| Compound | Symmetry | Case | Functional | Result |
|---|---|---|---|---|
| GaAlAsSb | P3m1, trigonal | - | PBE+D3 | heat of formation -0.24 eV/atom |
| rock-salt CsCl | Fm-3m | +2% biaxial strain in the (001) plane | DFT (PBEsol) | strain energy 3.161 meV per atom; ⟨σ_∥⟩ (tension positive) 0.644 GPa |